Hf9Si8N16 in C2/m was studied in DFT-PBEsol, where its volume per atom equals 12 Å3/atom. BaYSn2Se in P4/nmm was studied in r2SCAN+rVV10, where its volume per atom equals 30 Å3/atom.